DFT results

We ran r²SCAN on BaIr2Si2 (I4/mmm) and found that its mean atomic volume is 20.5 Å³ per atom. We ran HSE06 on V5Al (Cmmm) (at 5 GPa) (remark: without LO-TO splitting) and found that its maximum zone-center phonon frequency (no LO-TO splitting) is 406 cm-1. When WO3 (P4/nmm) (shear strain of +4.5% between the [001] and [110] directions) is calculated with vdW-DF3-opt1, the energy relative to the unstrained structure is 5.227 meV/atom and the shearing stress is 2.646 GPa. When WAs2 (P6422) is calculated with GW (G0W0 from PBEsol), the theoretical energy band gap is 0.00 eV. When VTa2NbC4 (Cmmm) is calculated with PET-MAD-S 1.6 (machine-learned potential), the mean atomic volume is 10.6 Å³ per atom. When HfTiCN (R3m) (on the lattice of VTiCN) is calculated with r²SCAN, the N(E) within ~0.2 eV of E_F is 0.238 states/eV per atom, the mean carrier speed at the Fermi energy is 8.045 10⁵ m/s, the free-carrier plasma energy averaged over all directions is 7.081 eV, the Drude plasma frequency for light polarized in the basal plane is 7.026 eV, the c-axis Drude plasma frequency is 7.190 eV and the mean ρ_0 × λ over crystal directions is 8.596 10⁻¹⁶ Ω m². When CoGa2Se4 (I-42m) (-1.5% biaxial strain in the (001) plane) is calculated with PET-OMat-S+D3(BJ) (machine-learned potential), the highest Γ-point phonon frequency of the simulation cell is 281.3 cm-1, the energy relative to the unstrained structure is 2.349 meV/atom and the mean biaxial stress (tension positive) is -1.077 GPa. When ordered MgS0.2Te0.8 (Imm2) is calculated with SCAN+rVV10, the mean atomic volume is 30.8 Å³ per atom. When Ru2YGeAs (I4mm) is calculated with PBEsol+SOC, the theoretical energy band gap is 0.00 eV. We ran PBEsol on ZnCeLaCa (I4/mmm) and found that its theoretical density is 5.290 g/cm^3, its nearest-neighbor distance averaged over all atoms is 3.215 Å, its unit cell dimension a is 5.376 Å, its unit cell dimension c is 16.71 Å and its average nearest-neighbor distance at the 5-coordinate Ce site is 3.050 Å. We ran PBEsol on ordered Sn0.5Ge0.2Si0.3 (R3m) (pressure: 3 GPa) and found that its dilatation ΔV/V is -4.995 %. When AlBN2 (Pm) (-1% [100] uniaxial strain) is calculated with r²SCAN+rVV10, the softest optical mode frequency at q = 0 (negative if unstable) is 278.6 cm-1. When LaS2 (C2/m) is calculated with DD-RSH-CAM, the theoretical energy band gap is 3.05 eV. When LiRbSe (P4/nmm) (lattice parameters set to KLiSe values) is calculated with PET-OMat-S (machine-learned potential), the G_VRH is 15.25 GPa, the aggregate Young's modulus Y (VRH) is 39.35 GPa, the C11 is 53.63 GPa, the C12 is 18.84 GPa, the C13 is 21.81 GPa and the C33 is 48.91 GPa. When Ru2Si (Fm-3m) is calculated with r²SCAN+rVV10, the N(E) within ~0.2 eV of E_F is 1.053 states/eV per atom and the mean carrier speed at the Fermi energy is 5.152 10⁵ m/s. We ran r²SCAN+rVV10 on Ni4PdCo (P3m1) (+2.4% uniaxial deformation along [11-20], cell otherwise fixed) and found that its magnetic moment is 0.87 μB per atom. We ran RPA@r²SCAN on MoNb2Ta4 (Cmmm) and found that its formation energy per atom is 0.10 eV/atom. We ran PBEsol on Rb6Cl2IBr3 (C2) and found that its static relative permittivity is 5.8. When HfZrS2Te2 (Cm) (+1% biaxial strain in the (100) plane) is calculated with r²SCAN+D3(BJ), the softest optical mode frequency at q = 0 (negative if unstable) is 61.55 cm-1. We ran HSE06 on AlZn7 (Fm-3m) and found that its N(E) within ~0.2 eV of E_F is 0.298 states/eV per atom. When Cs2SiH6 (Fm-3m) is calculated with r²SCAN, the mean atomic volume is 17.2 Å³ per atom. When AlSnRbF6 (P1) is calculated with HSE06, the theoretical energy band gap is 5.82 eV. We ran r²SCAN on SnNa2TeO6 (R3) (+2% uniaxial deformation along [0001], cell otherwise fixed) and found that its energy relative to the unstrained structure is 1.453 meV/atom and its uniaxial stress (tension positive) is 1.739 GPa. When Ag2CaSe2 (P-3m1) is calculated with vdW-DF-C09, the mean atomic volume is 22.7 Å³ per atom. When ZrIn2F6 (P-3m1) is calculated with r²SCAN+rVV10, the softest optical mode frequency at q = 0 (negative if unstable) is 43.11 cm-1. We ran r²SCAN on NbSi (Pnma) and found that its softest optical mode frequency at q = 0 (negative if unstable) is 129.2 cm-1. When ordered K0.5Rb0.5NaCdTe2 (C222) is calculated with PBEsol, the longitudinal sound speed in the polycrystalline material is 2.482 km/s, the S-wave velocity of the polycrystalline material is 1.242 km/s and the Debye temperature from elastic wave velocities is 129.2 K. When 1T-NbSe2 (+0.75% [1-100] uniaxial strain) is calculated with r²SCAN+D3(BJ), the N(E) within ~0.2 eV of E_F is 0.608 states/eV per atom, the mean carrier speed at the Fermi energy is 4.490 10⁵ m/s, the energy relative to the unstrained structure is 0.331 meV/atom and the uniaxial stress (tension positive) is 0.868 GPa. We ran r²SCAN+rVV10 on NiY2GeO6 (R-3) (remark: doubtful) and found that its direction-averaged hole mass m_h (harmonic mean) is 1.409 m0. When Sn5GeSi3C (Cm) (-4.5% biaxial strain in the (001) plane) is calculated with r²SCAN, the N(E) within ~0.2 eV of E_F is 0.064 states/eV per atom, the energy relative to the unstrained structure is 42.45 meV/atom and the mean biaxial stress (tension positive) is -6.312 GPa. When VSrP2O8 (C2/m) is calculated with HSE06, the formation energy per atom is -2.69 eV/atom. We ran SevenNet-l3i5 (machine-learned potential) on AlCoIrTi (F-43m) (pressure: 16 GPa) and found that its mean atomic volume is 12.8 Å³ per atom.